Calculated properties

Y4Sc2C3S3 (space group No. 15)
functional: r²SCAN
elastic constant (C46): -0.1 GPa